| formula | symmetry | theory | unscreened plasma energy of free electrons [eV] | least unscreened plasma energy over polarisations [eV] | lowest plasmon [eV] | plasmonic quality −ε1/ε2 at 633 nm | sunlight absorbed by an opaque piece [%] | daylight through a 10 nm film [%] |
|---|---|---|---|---|---|---|---|---|
| Al2RhNi | Pmma | r2SCAN meta-GGA | 5.00 | 4.56 | 20.29 | 0.40 | 40 | 40 |